Simulation summary

When orthorhombic Ca<sub>3</sub>Au<sub>6</sub>Si<sub>5</sub>Ge (#42) is calculated with DFT (r2SCAN) (remark: doubtful: it includes the strain energy of another functional's geometry), the CaAu<sub>2</sub>Ge<sub>2</sub>–CaAu<sub>2</sub>Si<sub>2</sub> mixing energy (I4/mmm endmembers as reference) is -0.980 meV atom⁻¹.